DFT results

OFR2 gives cubic Ir3Pt4RhSc4Zn4 [P-43m] (remark: doubtful: it includes the strain energy of another functional's geometry) a formation energy referenced to the F-43m phases of ScRhPtZn and ScIrPtZn of -0.083 meV/atom.